Simulation summary

Calculations on a vacant oxygen site neighboring a nitrogen-for-oxygen substitution in m-HfO2 (on the O site with 3 Hf neighbours at a mean 2.08 Å and the O site with 3 Hf neighbours at a mean 2.08 Å, net spin 0 μB at charge +3 and 1 μB at charge +2, in a metastable form at charge +2) with HSE06 hybrid DFT (remark: one charge is never the lowest (negative U); from an extrapolated curve; such barriers missed their lab check, and real ones can be far lower) yield a classical electron-capture energy barrier from the crossing of the configuration-coordinate curves, initial charge +3 of 0.15 eV.